According to r2SCAN on r2SCAN+rVV10 geometries, the adsorbed product of the step Si-H* + SiHCl3 → Si-SiHCl2* + HCl on Si(100)-(2×1) with two H atoms per dimer, one at each end (adsorbate coverage of 0.85 per nm²) (remark: the product may have lower forms) has an adsorption-induced vacuum level shift ΔE_vac (relative to the surface without adsorbate) of 0.21 eV.
According to r2SCAN on r2SCAN+rVV10 geometries, the adsorbed product of the step O-Hf(MeCp)2(OMe)* → O-HfH(MeCp)2* + H2C=O (earlier: Hf(MeCp)2Me(OMe) binds at O-H and loses Me as CH4) on α-cristobalite SiO2(101) with 4.9 single silanols per nm² (coverage 0.61 per nm²) (remark: the product may have lower forms) has an adsorption-induced vacuum level shift ΔE_vac (relative to the surface without adsorbate) of -0.80 eV.